Computed values

Crystal & Space group & Functional & Remark & Result \\
\hline
orthorhombic Zn$_3$Hg$_2$S$_4$Te & Imm2, no. 44 & TPSS & doubtful: it includes the strain energy of another functional's geometry & formation enthalpy -0.4 eV atom⁻¹ \\
trigonal LaMnSbO$_6$ & P312, no. 149 & HSE06+BSE & doubtful & E$_B$ of the lowest-lying direct exciton 1.769 eV \\
trigonal Cd$_3$SSe$_2$ & P3m1, no. 156 & r2SCAN & - & computed smallest valence-to-conduction band gap at the same k-point 1.124 eV \\
rhombohedral ZrNb$_2$WC$_4$ & R3m, no. 160 & HSE06 & - & formation enthalpy -0.6 eV atom⁻¹ \\